Computed values

r2SCAN+rVV10 gives ScV2N2Br in P-6m2 a volume of 13 Å³/atom.
r²SCAN predicts that LiAg3Al4O8 in C2 has an electron effective mass of 0.45 m_e.
RPBE gives Sr2NbSnO6 in C2/m (remark: doubtful: it includes the strain energy of another functional's geometry) a formation energy of -2.3 eV/atom.
PBEsol gives dilithium metasilicate (Li2SiO3) in Cmc21 a theoretical smallest direct gap of 5.316 eV.
PBE predicts that HfZrNbN3 in Imm2 (uniaxial [100] strain of +1%) has a volume of 12 Å³/atom.
PBE predicts that TiWNi2 in P4/mmm has a magnetic moment of 0.0 μB/atom.
PBE gives BaMgCd4Sb4 in P2/m a lowest optical phonon at the zone centre (negative if imaginary) of -38.99 cm⁻¹.
LAK gives ZrTi4N5 in R-3m (+0.8% biaxial strain in the (10-10) plane) a density of states within about 0.2 eV of the Fermi level of 0.427 states/eV per atom, an energy relative to the unstrained cell of 2.466 meV/atom and a mean in-plane stress, positive in tension of 4.300 GPa.
PBEsol gives magnesium hafnate (MgHfO3) in R32 a bulk modulus of 166 GPa.
PBE gives Fe7Ni in Im-3m (uniaxial [110] strain of +1.5%) a theoretical band gap of 0.0 eV.
rVV10 predicts that TaSnS4 in P-6m2 has a volume of 22 Å³/atom.
PBE predicts that CuZnO2 in R3m has a bulk modulus of 138 GPa.
MACE-MPA-0 (machine-learned potential) predicts that TaVN2 in Imm2 (remark: without LO-TO splitting) has a highest zone-center phonon of 566 cm-1.
PBE0@PBE predicts that As3N5 in Imm2 has a theoretical smallest direct gap of 3.605 eV.
LDA gives Ta2O5 in Pmmn (remark: doubtful: it includes the strain energy of another functional's geometry) an energy relative to the Cm structure of -17.89 meV/atom.
PBE gives HfWS5 in I4mm a theoretical band gap of 0.0 eV.